Simulation summary

Compound  Symmetry  Case  Method  Remark  Result
YNbPdZn  Pm  in the YNbNiZn lattice  revPBE  -  density of states within about 0.2 eV of the Fermi level 0.937 states/eV per atom; mean Fermi velocity 1.901 10⁵ m/s
MgHg2ZnO4  Pmmm  -  r2SCAN+rVV10  -  density of states within about 0.2 eV of the Fermi level 0.126 states/eV per atom
MgIrSb2  R3m  -  LAK  -  density of states within about 0.2 eV of the Fermi level 0.525 states/eV per atom; mean Fermi velocity 5.378 10⁵ m/s
α-tantalum hemicarbide  P-3m1  (0001) in-plane biaxial strain of -1.5%, no out-of-plane cell relaxation  DFT (PBEsol)  doubtful: the k-mesh, or the interpolation on it, may be too coarse  density of states within about 0.2 eV of the Fermi level 0.226 states/eV per atom; mean Fermi velocity 4.011 10⁵ m/s
Pb5C4Ge  R3m  -  vdW-DF-C09  -  density of states within about 0.2 eV of the Fermi level 0.216 states/eV per atom
CaSi2  Fm-3m  -  TPSS  -  density of states within about 0.2 eV of the Fermi level 0.403 states/eV per atom; mean Fermi velocity 5.709 10⁵ m/s
IrPt3Ge2Si2  Pm  +3% isotropic strain within the (001) plane  r2SCAN meta-GGA  -  density of states within about 0.2 eV of the Fermi level 0.263 states/eV per atom
CoTiSn  P6_3/mmc  +1% isotropic strain within the (10-10) plane  DFT (PBE)  -  density of states within about 0.2 eV of the Fermi level 0.922 states/eV per atom; energy relative to the unstrained cell 1.500 meV/atom; mean in-plane stress, positive in tension 1.705 GPa